DFT results

Crystal	Symmetry	Case	Method	Remark	Result
cubic TaPt$_{3}$	Pm$\bar{3}$m	(110) biaxial strain, ε = -2%	SevenNet-0 (machine-learned potential)	-	strain energy E$_{s}$ 11.34 meV per atom; ⟨σ$_{∥}$⟩ (tension positive) -5.642 GPa
orthorhombic Fe$_{2}$CoNi$_{5}$	Pmmm	ε_[001] = -2.4%, uniaxial	MEAM (force field)	-	strain energy E$_{s}$ 3.808 meV per atom; uniaxial stress σ (positive in tension) -4.434 GPa
monoclinic ordered LaTa$_{0.5}$Nb$_{0.5}$O$_{4}$	C2	(100) biaxial strain, ε = +0.8%	DFT (r2SCAN)	-	strain energy E$_{s}$ 0.681 meV per atom; ⟨σ$_{∥}$⟩ (tension positive) 1.213 GPa
In3Ga4P3Sb4	R3m	+1.5% uniaxial strain along [0001]	DFT (PBEsol)	-	strain energy E$_{s}$ 1.822 meV per atom; uniaxial stress σ (positive in tension) 1.435 GPa
body-centered cubic tantalum	-	(111) biaxial strain, ε = +1%	PET-MAD-S 1.6 (machine-learned potential)	-	strain energy E$_{s}$ 2.264 meV per atom; ⟨σ$_{∥}$⟩ (tension positive) 1.978 GPa
orthorhombic Co$_{3}$Cu$_{3}$Al$_{2}$	Amm2	(001) biaxial strain, ε = +1.5%	EAM (force field)	-	strain energy E$_{s}$ 2.158 meV per atom; ⟨σ$_{∥}$⟩ (tension positive) 1.771 GPa
triclinic C$_{12}$H$_{4}$F$_{4}$Cl$_{2}$Se$_{2}$	P$\bar{1}$	ε_[010] = -1.5%, uniaxial	rVV10	-	strain energy E$_{s}$ 0.743 meV per atom; uniaxial stress σ (positive in tension) -1.207 GPa
gamma-titanium aluminide	P4/mmm	under +4.5% shear between [110] and [001]	PET-OMAD-S (machine-learned potential)	-	strain energy E$_{s}$ 10.92 meV per atom; shear stress 4.930 GPa
hexagonal barium aluminate	P6$_{3}$22	(0001) biaxial strain, ε = -1.2%	DFT (PBEsol)	-	strain energy E$_{s}$ 2.612 meV per atom; ⟨σ$_{∥}$⟩ (tension positive) -2.300 GPa
Hf5Ge3	P63/mcm	-1.5% biaxial strain in the (0001) plane	PET-OMat-S (machine-learned potential)	-	strain energy E$_{s}$ 8.917 meV per atom; ⟨σ$_{∥}$⟩ (tension positive) -5.143 GPa
monoclinic C$_{6}$H$_{2}$F$_{4}$O$_{2}$	P2$_{1}$/c	(010) biaxial strain, ε = +2%	r2SCAN+D3(BJ)	-	strain energy E$_{s}$ 0.852 meV per atom; ⟨σ$_{∥}$⟩ (tension positive) 0.634 GPa
rhombohedral Sb$_{2}$Se$_{2}$Te	R3m	under +2.4% shear between [11$\bar{2}$0] and [0001]	r2SCAN+D3(BJ)	-	strain energy E$_{s}$ 0.991 meV per atom; shear stress 0.456 GPa
monoclinic Ag$_{5}$Te$_{2}$Se	C2/c	(001) biaxial strain, ε = +2.4%	DFT (PBEsol)	-	strain energy E$_{s}$ 5.687 meV per atom; ⟨σ$_{∥}$⟩ (tension positive) 1.497 GPa
CuCr4AlSe8	F-43m	-1% uniaxial strain along [110]	PET-OMat-S (machine-learned potential)	-	strain energy E$_{s}$ 0.642 meV per atom; uniaxial stress σ (positive in tension) -0.875 GPa
SrZrO3	Cmcm	+5.4% shear strain between [100] and [001]	DFT (PBEsol)	-	strain energy E$_{s}$ 10.41 meV per atom; shear stress 4.481 GPa
rhombohedral Be$_{2}$Zn$_{5}$S$_{7}$	R3m	(0001) biaxial strain, ε = +2%	PET-MAD-S 1.6 (machine-learned potential)	-	strain energy E$_{s}$ 7.245 meV per atom; ⟨σ$_{∥}$⟩ (tension positive) 3.106 GPa
triclinic In$_{2}$GaBNP$_{3}$	P1	(010) biaxial strain, ε = +2%	DFT (PBEsol)	-	strain energy E$_{s}$ 7.877 meV per atom; ⟨σ$_{∥}$⟩ (tension positive) 3.646 GPa
PdNi7Si8	Cm	+2% biaxial strain in the (010) plane, other dimensions held	GFN1-xTB (tight binding)	doubtful: it relaxed to a cell whose proportions differ from the given one's by over 8%	strain energy E$_{s}$ 7.774 meV per atom; ⟨σ$_{∥}$⟩ (tension positive) 4.078 GPa
orthorhombic Ba$_{2}$SrY$_{3}$Ag$_{3}$Sn$_{3}$	Imm2	(100) biaxial strain, ε = +1%	SevenNet-l3i5 (machine-learned potential)	-	strain energy E$_{s}$ 0.520 meV per atom; ⟨σ$_{∥}$⟩ (tension positive) 0.279 GPa
stannite-type copper cadmium tin sulfide	-	+1% strain along [110], no Poisson relaxation	SOGGA	-	strain energy E$_{s}$ 0.669 meV per atom; uniaxial stress σ (positive in tension) 1.207 GPa
ScAuIn5	P4/mmm	-2% uniaxial strain along [001]	PET-OMAD-S (machine-learned potential)	-	strain energy E$_{s}$ 0.773 meV per atom; uniaxial stress σ (positive in tension) -0.547 GPa
monoclinic HfNiSi$_{3}$	P2/m	(100) biaxial strain, ε = -1.6%	SevenNet-l3i5 (machine-learned potential)	-	strain energy E$_{s}$ 5.004 meV per atom; ⟨σ$_{∥}$⟩ (tension positive) -3.338 GPa
cubic TiCo$_{4}$Pt	F$\bar{4}$3m	(111) biaxial strain, ε = -1.5%	DFT (PBEsol)	-	strain energy E$_{s}$ 6.342 meV per atom; ⟨σ$_{∥}$⟩ (tension positive) -5.763 GPa
hexagonal FeCo$_{4}$Pt	P6/mmm	under +3% shear between [0001] and [11$\bar{2}$0]	PET-OMat-S (machine-learned potential)	-	strain energy E$_{s}$ 1.443 meV per atom; shear stress 1.276 GPa
famatinite Cu$_{3}$SbS$_{4}$	I$\bar{4}$2m	ε_[110] = -1.6%, uniaxial	PET-MAD-S 1.6 (machine-learned potential)	-	strain energy E$_{s}$ 1.254 meV per atom; uniaxial stress σ (positive in tension) -1.283 GPa
monoclinic La$_{4}$Rh$_{2}$Cu$_{3}$Au	Cm	(001) biaxial strain, ε = -1%	PET-MAD-S 1.6 (machine-learned potential)	-	strain energy E$_{s}$ 0.872 meV per atom; ⟨σ$_{∥}$⟩ (tension positive) -0.644 GPa
monoclinic ordered MnSi$_{0.5}$Ge$_{0.5}$	P2$_{1}$	(001) biaxial strain, ε = -1.6%	PET-OMat-S (machine-learned potential)	-	strain energy E$_{s}$ 5.517 meV per atom; ⟨σ$_{∥}$⟩ (tension positive) -4.692 GPa
tetragonal SrCu$_{2}$O$_{2}$	I4$_{1}$/amd	ε_[110] = +0.75%, uniaxial	rigid-ion Morse (force field)	doubtful: it relaxed to a cell whose proportions differ from the given one's by over 8%	strain energy E$_{s}$ 0.108 meV per atom; uniaxial stress σ (positive in tension) 0.346 GPa
Cd5MgSe4Te2	P3m1	+1.6% uniaxial strain along [11-20]	DFT (r2SCAN)	-	strain energy E$_{s}$ 0.906 meV per atom; uniaxial stress σ (positive in tension) 0.648 GPa
triclinic C$_{6}$H$_{11}$NO$_{2}$	P$\bar{1}$	ε_[010] = +1.5%, uniaxial	r2SCAN+D3(BJ)-ATM	-	strain energy E$_{s}$ 0.062 meV per atom
cubic lanthanum stannate	Fd$\bar{3}$m	under +2.25% shear between [001] and [110]	DFT (r2SCAN)	-	strain energy E$_{s}$ 2.031 meV per atom; shear stress 2.055 GPa
rock-salt BaO	Fm-3m	+3% shear strain between [001] and [110]	DFT (PBEsol)	-	strain energy E$_{s}$ 2.044 meV per atom; shear stress 1.040 GPa